When Bi2 O7 Te2 (space group #12) is calculated with HSE, the calculated smallest direct gap is 4.165 eV.
When Al1 Lu1 O8 Ta2 (space group #44) (on the lattice of ScAlTa2O8) is calculated with vdW-DF-cx, the calculated band gap is 2.85 eV.
When Ga1 N1 P1 Sb1 (space group #156) is calculated with HSE, the elastic constant C44 is 19.12 GPa, the Poisson's ratio (Hill average) is 0.313, the longitudinal speed of sound in a polycrystal is 4.468 km/s, the transverse speed of sound in a polycrystal is 2.331 km/s and the elastic Debye temperature is 291.8 K.
We ran DFT-LDA on ZrTiN2 (space group P-6m2) and found that its density of states within about 0.2 eV of the Fermi level is 0.267 states/eV per atom and its mean Fermi velocity is 4.385 10⁵ m/s.